Computed values

Al2O3 [C2/m, monoclinic] was studied in r2SCAN meta-GGA, where its calculated density equals 2.58 g cm⁻³, its E_compound − E_competing phases equals 74 meV atom⁻¹ and its atomisation energy per atom equals 6.38 eV atom⁻¹. Experimentally, Al2O3 (R-3c) has a density of 3.9 g/cm³ (Dupont fibre). Experimentally, Al2O3 (phase not stated) has a cohesive energy of 6.378 eV per atom (atomization enthalpy at 298 K, from tabulated formation and atomization enthalpies, thermochemical cycle).
ordered Ga0.2Al0.8 [R-3m, rhombohedral] was studied in revTPSS, where its calculated density equals 3.63 g cm⁻³ and its electronic density of states at the Fermi level N(E_F) equals 0.43 per eV per atom.
LaBiTe [P4/nmm, tetragonal] was studied in r2SCAN meta-GGA, where its calculated density equals 7.95 g cm⁻³, its E_compound − E_competing phases equals -78 meV atom⁻¹, its atomisation energy per atom equals 4.24 eV atom⁻¹ and its electronic density of states at the Fermi level N(E_F) equals 0.10 per eV per atom.
TiMoSi4 [Cccm, orthorhombic] was studied in r2SCAN meta-GGA, where its calculated density equals 5.20 g cm⁻³, its atomisation energy per atom equals 5.24 eV atom⁻¹ and its electronic density of states at the Fermi level N(E_F) equals 0.484 per eV per atom.
Within r2SCAN meta-GGA, Al9Bi2Sb9 [R3m, rhombohedral] is found to have a calculated density of 4.83 g cm⁻³ and an atomisation energy per atom of 3.20 eV atom⁻¹.
CaCo2O4 [P-6, hexagonal] (no spin) was studied in r2SCAN meta-GGA, where its calculated density equals 5.62 g cm⁻³ and its atomisation energy per atom equals 5.08 eV atom⁻¹.
Within r2SCAN meta-GGA, ordered Cs0.5Rb0.5Bi [P2_12_12_1, orthorhombic] is found to have a calculated density of 5.38 g cm⁻³, an E_compound − E_competing phases of 2 meV atom⁻¹ and an atomisation energy per atom of 2.01 eV atom⁻¹.
BaSiI [I-4, tetragonal] was studied in r2SCAN meta-GGA, where its calculated density equals 3.79 g cm⁻³, its E_compound − E_competing phases equals 56 meV atom⁻¹ and its atomisation energy per atom equals 3.87 eV atom⁻¹.
Ca6MgPd2 [Immm] was studied in r2SCAN meta-GGA, where its calculated density equals 2.88 g cm⁻³, its E_compound − E_competing phases equals 19 meV atom⁻¹, its atomisation energy per atom equals 2.88 eV atom⁻¹ and its electronic density of states at the Fermi level N(E_F) equals 0.67 per eV per atom.
Cs2AgAl3Te6 [C2/c, monoclinic] was studied in r2SCAN meta-GGA, where its calculated density equals 4.52 g cm⁻³, its E_compound − E_competing phases equals 0 meV atom⁻¹ and its atomisation energy per atom equals 3.22 eV atom⁻¹.
Mg3Ta6O11 [P-3m1, trigonal] was studied in r2SCAN meta-GGA, where its calculated density equals 9.40 g cm⁻³, its E_compound − E_competing phases equals 5 meV atom⁻¹ and its atomisation energy per atom equals 6.86 eV atom⁻¹.
Within r2SCAN meta-GGA, cubic LaGaO3 is found to have a calculated density of 7.30 g cm⁻³ and an atomisation energy per atom of 5.98 eV atom⁻¹. Experimentally, LaGaO3 (perovskite, Pnma) has a density of 7.208 g/cm³ (from unit-cell volume).